At the DFT-HSE06 level, YAu2Si2 (I4/mmm, No. 139) shows an average volume per atom of 18.3 A^3/atom. At the DFT-PBEsol level, ordered BaSi0.5Ge0.5O3 (P21, No. 4) shows a static relative permittivity of 14.0. At the DFT-PBEsol level, ScPt2In (I-4m2, No. 119) shows a second-order elastic constant C13 of 123.4 GPa, a second-order elastic constant C33 of 219.9 GPa, a second-order elastic constant C44 of 54.48 GPa, an orientationally averaged unscreened plasma frequency of 4.678 eV, an ωp (basal plane) of 5.086 eV and a c-axis unscreened plasma energy of 3.730 eV. According to DD-r2SCANH, ZnAsS3 (C2/m) (+0.5% biaxial strain in the (001) plane) has a computed band gap of 2.98 eV.